First-principles data

crystal, case, functional, remark, height h above the top non-H atom of the adsorbate-free slab [Å]
bare β-Ga2O3(010), "Cl atom (in Cl4Ta; bonded to Ta, and to Ga of the surface; Cl-Ta 2.71 Å, Cl-surface Ga 2.26 Å) of reacted TaCl5 (split into Cl4Ta (on Ga and O) and Cl (on Ga)), coverage 0.73 per nm²", r2SCAN+rVV10, "the surface is metastable, as it has a lower form; other products may be lower", 2.1
pristine monoclinic ZrO2(-111), "F atom (in F4W; bonded to W, and to Zr of the surface; F-W 2.18 Å, F-surface Zr 2.10 Å) of the adsorbed product of the step WF5* → WF4* + F* (earlier: WF6 dissociates at its bond to F), coverage 0.75 per nm²", r2SCAN+rVV10, the product may have lower forms, 1.0
"uncovered (100) face of Si0.5Ge0.5, reconstructed into asymmetric dimers with primitive (2×2) periodicity", "Cl atom (bonded to Si; Cl-Si 2.11 Å; one of 4 alike) of intact adsorbed Si2Cl6, coverage 0.82 per nm²", r2SCAN+rVV10, "one random arrangement of the alloy; at best metastable, as a reacted form is lower", 1.6
bare (0001) β-Si3N4, "N atom (bonded to 2 C and Si, and to Si of the surface; N-C 1.49 to 1.51 Å, N-Si 2.13 Å, N-surface Si 1.81 Å) of intact adsorbed SiH2(NEt2)2, coverage 0.67 per nm²", r2SCAN+rVV10, "the surface is metastable, as it has a lower form; partly dissociated, with a bond stretched by over 18%; at best metastable, as a reacted form is lower", 1.5